Calculated properties

Calculations on one HF molecule in porous methylated silica glass (SiCOH) containing two CH3 groups per three Si (modeled by Si27C18O45H54) with transition-state theory on r²SCAN+rVV10 (remark: not checked against measurements; the glass is a bond-switching model; may hold only below about 10^4 Pa; uncertain by an order of magnitude or more; a real film may be far more permeable; in some cells the top is approximate, as no saddle converged, or a lower path may be missing, or one of the path's saddles is unconfirmed, so the barrier may be too low) yield a log10 P (P in mol m⁻¹ s⁻¹ Pa⁻¹, dilute gas, 25 °C, median of 5 cells) of -10.0.